First-principles data

1. CdTl₆F₈ (space group R-3): r²SCAN electron occupation of the 2p subshell per fluorine atom 5.6, normalized first moment of the occupied F 2p projected density of states about the VBM -2.76 eV
2. Cs₂SeI₄ (space group I4/mmm): r²SCAN+rVV10 elastic tensor component C11 16.8 GPa, elastic tensor component C12 5.3 GPa, elastic tensor component C13 6.9 GPa, elastic tensor component C33 15.2 GPa, elastic tensor component C44 7.2 GPa, elastic tensor component C66 4.8 GPa
3. CaCrNiP2 (space group I-4m2): r²SCAN bulk elastic modulus 76 GPa
4. Cr₃Mo₃C (space group Fd-3m): r²SCAN bulk elastic modulus 217 GPa